First-principles data

HSE predicts that Ti on the Hf site neighboring an O self-interstitial in m-hafnium(IV) oxide (lowest-energy structure taken separately for each charge) (remark: not checked against measurements) has a formation enthalpy change ΔH_f of the defect (q = -2, E_F = E_VBM) at -1.5% hydrostatic volumetric strain of -60 meV, a formation enthalpy change ΔH_f of the defect (q = -2, E_F = E_VBM) at +1.5% hydrostatic volumetric strain of 90 meV, a ΔE_form (-2% biaxial strain, (001) plane, q = -2, E_F at VBM) of -111 meV, a ΔE_form (+2% biaxial strain, (001) plane, q = -2, E_F at VBM) of 153 meV, a formation energy relative to the unstrained crystal at -1% strain under [100] uniaxial stress, charge -2, Fermi energy at the valence band edge of -31 meV and a formation energy relative to the unstrained crystal at +1% strain under [100] uniaxial stress, charge -2, Fermi energy at the valence band edge of 42 meV.